PBEsol + Landauer transport predicts that the Σ3 (7 7 -11)/(-5 -5 13)[1-10] asymmetric tilt grain boundary in fcc Al (remark: the same calculation in r2SCAN missed its lab check) has an area-normalized resistance of 0.257 fΩ m², an average electron reflection coefficient, incident from the (7 7 -11) grain of 27.1 %, an average electron reflection coefficient, incident from the (-5 -5 13) grain of 28.3 % and an areal Landauer conductance of 1.080 ×10¹⁵ S/m².
r²SCAN with HSE06 band edges gives interstitial palladium in cubic yttrium oxide [Ia-3, cubic] (remark: a lower state may be missing; less sure for a partly filled d or f shell; an unsure finite-size correction; the host's gap may be too narrow) a transition level ε(4+/3+) measured from the VBM of 0.80 eV, a transition level ε(4+/3+) measured down from the CBM of 4.86 eV, a transition level ε(3+/2+) measured from the VBM of 1.18 eV and a transition level ε(3+/2+) measured down from the CBM of 4.47 eV.
HSE06 on r²SCAN geometries gives an O atom (bonded to 2 In, 1 Ga and 1 Zn; 3.94 Å from the defect) at an O vacancy (charge +2; the missing O was bonded to 1 In and 2 Ga; nearest metals In at 2.0 Å, Ga at 2.6 Å, Ga at 2.7 Å, Zn at 3.1 Å and Zn at 3.3 Å) in amorphous In-Ga-Zn oxide (In:Ga:Zn = 2:1:1) (remark: such values missed their lab check; a learned potential made the glass) a C_Q(¹⁷O) of 2.07 MHz.
LDA predicts that charge-compensated B-doped tetragonal ZrO2 (P42/nmc) with B on 6.25% of cation sites and vacancies on 1.56% of O sites (no applied stress, one SQS realization with cell contents Zr30B2O63) (remark: not checked against measurements; the tetragonal cell is distorted, and is tetragonal only on average) has a shortest pseudocubic lattice parameter of 5.035 Å, an intermediate edge length of the pseudocubic cell of 5.041 Å and a largest of the three pseudocubic cell lengths of 5.110 Å.
transition-state theory on r²SCAN+rVV10 gives the reaction Si-O + HBr → Si-Br + H-O of one molecule with one Si-O bond in glassy SiO2 (one bond selected for low E_TS, r = 1.64 Å, CN(attacked Si) = 4 O, CN(leaving O) = 2 Si, θ(Si–O–Si) = 128°) (remark: not checked against measurements; a learned potential made the glass; may be several orders of magnitude too high; rough, as the saddle's unstable mode wasn't resolved; no tunnelling or back reaction) a log₁₀ k (k in s⁻¹, from the reactant complex, 25 °C) of -4.4 and a log10 of the reaction rate per bond in s⁻¹ at 25 °C, in equilibrium with the gas at 1 bar of -6.3.
ωB97X-D3(BJ) predicts that the reactant complex of the gas-phase addition MoO2F2 + N2H4 → MoO(NH2NH)(OH)F2 (singlet) has a r_H–N (bond cleaved in the reaction) of 1.02 Å, a H-N Mayer bond order (bond broken by the reaction) of 0.98, a Mo-N bond distance (bond that forms during the reaction) of 2.25 Å, a MBO(Mo–N) for the bond formed during the reaction of 0.53, a H-O bond distance (bond that forms during the reaction) of 2.54 Å and a MBO(H–O) for the bond formed during the reaction of 0.00.
DD-PBE0 + transition-state theory with r²SCAN prefactors gives an O vacancy in amorphous In-Ga oxide (In:Ga = 2:1) (180-atom sample no. 6) (remark: a learned potential made the glass; not checked against measurements; corrected for the glass's own relaxation) an activation energy for defect diffusion (charge +2, 100–400 °C) of 1.61 eV and a log10 of the diffusion pre-exponential factor D_0 in cm²/s, charge state +2, 100 to 400 °C of -1.1.
a collision-limit estimate on r²SCAN-D4//PBE0-D3(BJ) gives the gas-phase reaction GeCl3(OEt) → GeCl2(OEt) + Cl (remark: not checked against measurements) a log10 of an upper bound on the high-pressure rate constant in s⁻¹ at 200 °C of -23.1, a log10 of an upper bound on the high-pressure rate constant in s⁻¹ at 300 °C of -16.1 and a log10 of an upper bound on the high-pressure rate constant in s⁻¹ at 400 °C of -11.1.
PBEsol ΔSCF on r²SCAN+rVV10 geometries gives an O atom (bonded to H and C, and to 2 Mo of the surface) of intact adsorbed iPrOH on clean Mo(110) surface (areal coverage of 0.89 per square nanometer) (remark: not checked against measurements) a core-level O 1s binding-energy shift (relative to O bonded to H and C in gaseous iPrOH, after adding the adsorbate-free surface's work function) of -0.08 eV.
PBEsol predicts that iridium [Fm-3m, cubic] (under equibiaxial tensile strain in the (111) plane, relaxed along the normal) has a mean in-plane Cauchy stress at a biaxial strain of 0.8% of 6.55 GPa, a mean in-plane Cauchy stress at a biaxial strain of 2% of 15.1 GPa, a mean in-plane Cauchy stress at a biaxial strain of 4% of 26.6 GPa and a mean in-plane Cauchy stress at a biaxial strain of 6% of 35.2 GPa.
a collision-limit estimate on PBE0-D3(BJ) gives the gas-phase reaction Pt(CO)3(NH3) → Pt(CO)2(NH3) + CO (remark: not checked against measurements) a log10 of an upper bound on the high-pressure rate constant in s⁻¹ at 200 °C of 9.9, a log10 of an upper bound on the high-pressure rate constant in s⁻¹ at 300 °C of 11.3 and a log10 of an upper bound on the high-pressure rate constant in s⁻¹ at 400 °C of 12.3.
transition-state theory on optB88-vdW//r²SCAN+rVV10 predicts that the reaction [C2H4S2]H* + MoO2Cl2 → [C2H4S2]MoO2Cl* + HCl at a full inhibitor layer of 1,2-ethanedithiol (bound by ethanedithiol + NH2* → C2H5S2* + NH3; 3.4 per nm²), less one molecule per cell, on a-Si3N4 slab terminated by NH2 (4.3 nm⁻²) and NH (4.3 nm⁻²) (supercell area 1.16 nm², p_gas = 10 Pa) (remark: not checked against measurements; its edge-sharing tetrahedra may be unusually reactive; one patch of a glass that a learned potential made; the reference layer relaxed to a lower form; the slab has a lower form; with estimated vibrations) has an Arrhenius activation energy for reaction from the adsorbed state (400 °C) of 1.00 eV, a lg(k/s⁻¹) for the reaction starting from the adsorbed state, 400 °C of 6.9, a log10 of the reverse rate constant in s⁻¹ at 400 °C of 10.5 and a base-10 logarithm of the reactive sticking coefficient, 400 °C of -5.4.
r²SCAN+rVV10 gives the reaction O-H* + HfCl4 → O-HfCl3* + HCl at a full inhibitor layer of trimethoxy(propyl)silane (bound by Si(nPr)(OMe)3 + H* → SiC5H13O2* + CH4O; 2.0 per nm²), less one molecule per cell, on a-TiO2 slab with 4.1 surface OH per nm² (supercell area of 1.46 nm²) (remark: an unconfirmed saddle; one patch of a glass that a learned potential made) a partial charge of the reacting H atom at the transition state from Bader analysis of 0.49 e, a partial charge of the reacting Hf atom at the transition state from Bader analysis of 2.53 e and a partial charge of the reacting Cl atom at the transition state from Bader analysis of -0.55 e.
r²SCAN gives wurtzite GaN alloyed with Zn and Si at 16.7% and 16.7% of the cation sites, respectively (0 GPa, one Ga32Zn8Si8N48 quasirandom supercell, spatially uniform +P to −P switching through P6_3/mmc) (remark: the same calculation in r2SCAN+rVV10 missed its lab check; real films switch at far lower fields) an intrinsic coercive field for forward switching, from the steepest slope of the energy path of 42.8 MV/cm and an E_c (intrinsic, max. path slope, backward) of 43.6 MV/cm.
r²SCAN on HSE06 geometries predicts that the germanium–vacancy complex (Ge_{Al}–Va_{O}) in α-alumina [R-3c, rhombohedral] (charge 0, spin 1/2, about C1 symmetry, nucleus: O with 3 Al at 1.81 to 1.92 Å, 2.31 Å from the atom with the most spin) (remark: in a test radical the isotropic part was over 25% off the all-electron value) has an a_iso(¹⁷O) of -35.8 MHz and an anisotropic ¹⁷O hyperfine coupling constant b (A∥ = a + 2b) of -6.49 MHz.
r²SCAN+rVV10 gives isolated Y atom on free-standing monolayer 1H-MoS2 with one ring bounded by three vacant S columns (transition-state structure for through-plane migration across the sheet) an out-of-plane distance from the center plane of the sheet of 0.15 Å, a Bader effective charge of Y, positive for electron loss of 1.27 e, a μ_Y (Hirshfeld) of 0.05 Bohr magnetons, a net magnetic moment (spin) of 1 Bohr magnetons, a r_min(Y–Mo) of 2.29 Å and a r_min(Y–S) of 2.98 Å.
r²SCAN+rVV10 gives N-doped 180° (010) domain wall (N on the O site) in the polar orthorhombic Pca2_1 phase of HfO2 (with the tetragonal pattern kept and the polar layers in register, at -1% biaxial strain across the polar axis, charge -1, defect at (0.25, 0.75, 0.25) of the non-polar parent's cell, 3-fold O site, one defect per 53 Å² of wall, wall moving with oxygen staying in its cation tetrahedron) (remark: not checked against measurements) an activation energy for motion of an equal area of pristine domain wall of 0.213 eV.
HSE06 on r²SCAN geometries predicts that shear displacement of 1/6[11-2] across the (111) slip plane in cadmium telluride [F-43m, cubic] (glide set, electron-doped to 10×10²⁰ e⁻/cm³) (remark: not checked against measurements) has an unstable stacking fault energy γ_usf with relaxation only normal to the slip plane of 481 mJ/m² and a GSFE at full slip (normal relaxation only) of 19.4 mJ/m².
HSE06 (partly with r²SCAN force constants) + T-matrix and Boltzmann transport gives fluorine substituting for oxygen in monoclinic hafnium oxide [P21/c, monoclinic] (threefold-coordinated O site, +1 charge state, free-carrier scattering neglected, defect concentration 1×10²⁰ cm⁻³, directionally averaged) (remark: the same calculation in r2SCAN missed its lab check on dopants that give free carriers; the defect's scattering is probably a little low; the host's anharmonic force constants fit less well than usual) a k_L (T = 300 K, boundary scattering length 20 nm) of 5.18 W/m·K, a k_L (T = 300 K, boundary scattering length 100 nm) of 8.07 W/m·K and a k_L (T = 300 K, boundary scattering length 1000 nm) of 11.2 W/m·K.
rev-vdW-DF2//r²SCAN+rVV10 predicts that the etch step (*Ge)2(*GeF)SiF + H(g) → (*Ge)2SiHF + *GeF• (H• breaking the Si-Ge dimer bond, from the Si side) on F-terminated Si0.5Ge0.5(100)-(2×1) surface with one F per dimer atom (Si site, starting bonds (Å): F 1.59, Ge 2.38, Ge 2.39, Ge 2.46, cell 1.22 nm²) (remark: not checked against measurements; one random arrangement of the alloy) has an energy of reaction, separated reactants to product of -1.95 eV.
RPBE//rev-vdW-DF2 predicts that the reaction 3 MoBr4(g) + 7 SiHCl3(g) + H2(g) → Mo3Si(s) + 6 SiBr2Cl2(g) + 9 HCl(g) (remark: this method missed its lab check, putting depositions too far uphill) has a reaction energy (electronic) of 0.78 eV, a Δ_rG at 200 °C, p_i = 1 bar for every gas of -1.35 eV, a Δ_rG at 300 °C, p_i = 1 bar for every gas of -1.78 eV and a Δ_rG at 400 °C, p_i = 1 bar for every gas of -2.20 eV.
HSE06 predicts that C on Si's site near the interface of nitrided SiO2 on 4H-SiC(11-20) (2.3 Å into the 4H-SiC from interface 2, at a site bonded to 3 C + 1 N) (remark: one site in one model; one charge is only metastable; this method missed its lab check; includes rebonding) has a vertical charge transition level (charge -1 to 0) above the valence-band maximum of 4H-SiC of 1.85 eV, a reorganisation energy released in charge state 0 after vertical charge transition from -1 of 1.44 eV and a mass-weighted displacement ΔQ between charge states 0 and -1 of 5.4 amu^½ Å.
optB88-vdW//rev-vdW-DF2 predicts that surface-bound Mo(PF3)6 on silicon-terminated tetragonal MoSi2(112) (remark: the same calculation in rev-vdW-DF2 missed its lab check) has an adsorbate binding energy (negative = attractive) of -0.73 eV and a formation energy ΔE_f with respect to solid molybdenum and gaseous HF, PH3 and H2 of -13.13 eV.
r²SCAN+rVV10 gives a parallel bilayer of MoS2 with its upper layer shifted 1/6 of the cell's long diagonal from AbA AbA stacking (sites lettered from the bottom, anions in capitals, AbA BcB is at 1/3) (remark: not checked against measurements) a ΔE relative to AbA BcB stacking of 43.19 meV per unit cell, an interlayer spacing d (between the facing atomic planes) of 3.458 Å and an electrostatic potential step Δφ across the slab (vacuum above minus below) of -8.7 mV.
scalar-relativistic Hartree-Fock gives the isolated neutral Pd–Ba diatomic system (lowest state found, impact parameter b = 0, vs. E_cm) (remark: not checked against measurements) a minimum interatomic separation R_min in a collision at 1 eV of 2.075 Å, a minimum interatomic separation R_min in a collision at 3 eV of 1.936 Å, a minimum interatomic separation R_min in a collision at 10 eV of 1.716 Å, a minimum interatomic separation R_min in a collision at 30 eV of 1.487 Å, a minimum interatomic separation R_min in a collision at 100 eV of 1.221 Å and a minimum interatomic separation R_min in a collision at 300 eV of 0.987 Å.
one-shot HSE06 on r²SCAN+rVV10 orbitals and geometries gives an unsupported (101) nanosheet comprising 8 cationic layers of orthorhombic Pca21-ZrO2 (bulk polarization along c, 1×2 supercell, OH⁻ on the positive termination and H⁺ on the negative one, each at a coverage of 3 per 74 Å² cell) (remark: not checked against measurements; sensitive to the arrangement of H; the k-mesh can miss a band edge) an IP of the P+ surface of 6.97 eV, an ionization energy of the negative polar surface of 6.05 eV, an electron affinity (positive polarization face) of 2.29 eV, an electron affinity E_vac − E_C on the side with negative bound polarization charge of 1.37 eV and a computed band gap (counting any surface states) of 4.68 eV.
PBEsol + Boltzmann transport with a constant mean free path gives Nb2SnC MAX phase [P63/mmc] (r2SCAN structure) (remark: the same calculation in r2SCAN missed its lab check; a component's sign depends on the scattering that is assumed) an ordinary R_H at 295 K (H ∥ a, low-field limit, negative if electron-like) of -3.08 ×10⁻¹⁰ m³/C, a R_H (ordinary, B → 0, B ∥ c, T = 295 K, negative if electron-like) of 0.703 ×10⁻¹⁰ m³/C and a direction-averaged ordinary low-field Hall coefficient R_H at 295 K (negative for electrons) of -1.82 ×10⁻¹⁰ m³/C.
DD-PBE0 predicts that oxygen vacancy in 1:3:2 amorphous In-Ga-Zn oxide (In:Ga:Zn cation ratio) (S7 (168-atom structural model)) (remark: a learned potential made the glass; not checked against measurements) has a +2/0 transition level depth below the conduction band edge, from the global-minimum site of each charge state of 0.95 eV.
RPBE//rev-vdW-DF2 gives chain-C6(ad) → CCCC(ad) + C2(ad) on the Ni–Si termination of NiSi(111) (chain-C6: a chain of bare carbon atoms) (remark: not checked against measurements; the surface itself rearranges) a Δ_rE for separately adsorbed species of -0.41 eV.
rev-vdW-DF2 gives a (100)-oriented hafnium monosilicide surface [Pnma, orthorhombic] (outer planes as cut: Si/Hf/Hf/Si at depths of 0.0/0.9/1.9/2.8 Å, axes: 6.9 × 3.8 × 5.2 Å) (remark: not checked against measurements) a γ_surf of 2.66 J m⁻².
LDA on r²SCAN+rVV10 geometries gives a free-standing (010) film of 10 cation layers cut from β (C2/m) Ga2O3 (indexed on a 12.2 × 3.0 × 5.8 Å cell, with 10 H2O taken up on each face per 69 Å² cell) (remark: not checked against measurements) an energy relative to the bulk β (C2/m) phase and free H2O at 0 K of -371.4 meV per cation.
ωB97M-V//ωB97X-D3(BJ) gives the gas-phase dissociation HfPh(OMe)3⁻ → HfPh(OMe)2⁻ + OCH3 (remark: not checked against measurements; the ion is at best metastable) a fragmentation energy at 0 K of 4.44 eV.